monoclinic La8Zn2Al (C2/m, No. 12) was studied in DFT (r2SCAN), where its mean Bader atomic volume of lanthanum equals 31.2 Å^3, its mean Bader atomic volume of zinc equals 29.9 Å^3 and its mean Bader atomic volume of aluminum equals 38.4 Å^3.
orthorhombic Ba8Au2In3 (Cmmm, No. 65) was studied in DFT (r2SCAN), where its mean Bader atomic volume of barium equals 35.6 Å^3, its mean Bader atomic volume of gold equals 49.5 Å^3 and its mean Bader atomic volume of indium equals 52.4 Å^3.
Within r²SCAN+rVV10, Sr2Sn2As2P (C2/m) is found to have a mean Bader atomic volume of strontium of 20.4 Å^3, a mean Bader atomic volume of tin of 27.2 Å^3, a mean Bader atomic volume of arsenic of 36.9 Å^3 and a mean Bader atomic volume of phosphorus of 33.2 Å^3.
Within DFT (r2SCAN), Mn6Fe7 (R-3m) is found to have a mean Bader atomic volume of manganese of 13.0 Å^3 and a mean Bader atomic volume of iron of 12.8 Å^3.